{"formula": "NbS2", "sg": "R-3m", "xc": "r2SCAN+rVV10", "maximum ρλ over the transport axes [×10⁻¹⁶ Ω m²]": 120}
{"formula": "Fr3CoBr5", "sg": "I4/mcm", "xc": "r2SCAN+U+rVV10", "average volume per atom [Å³/atom]": 39.5}
{"formula": "NaGdTe2", "sg": "R-3m", "xc": "r2SCAN+rVV10", "average Bader charge of Na [e]": 0.86, "average Bader charge of Gd [e]": 1.77, "average Bader charge of Te [e]": -1.31}
{"formula": "ZrFeAl3", "sg": "Pnma", "xc": "DFT-r2SCAN", "bulk modulus [GPa]": 109}